Computed values

| formula | system | theory | remark | result |
|---|---|---|---|---|
| substitutional W on Ru sites at the RuAl(110)/TaN(0001) interface (WC-type TaN, Ta-terminated) | 1.51 nm² of interface per solute atom, surface cell ratio 6:10, relative rotation 24.7°, residual TaN strain 1.6% / -0.5% | DFT (r2SCAN) | this method missed its lab check; an idealized interface, with no sites tried inside the TaN; the host has moments that may be an artifact; the conductor would break within itself first | Rice-Wang change in the work of separation per solute atom (negative if embrittling) (solute on the TaN fracture surface) 0.89 eV; change in the work of separation per area (solute on the TaN fracture surface) 0.09 J/m² |
| amorphous oxide with a metal composition of In:Ga:Zn = 1:3:2 | O atom (neighbours Ga at 1.84 Å (which has 4 O), Ga at 1.86 Å (5 O), In at 2.22 Å (6 O)), pristine, quenched model 8, 1 eV broadening, energies calibrated against the measured ZnO peak | LAK with a full core hole on r2SCAN geometries | such values missed their lab check; a learned potential made the glass | onset of the O K-edge absorption (where the cross-section reaches 0.25 Mb) 532.48 eV; centroid of the O K-edge absorption (over 528 to 548 eV) 538.82 eV; peak energy of the O K-edge absorption (1st of 2 peaks) 534.3 eV; peak energy of the O K-edge absorption (2nd of 2 peaks) 539.5 eV |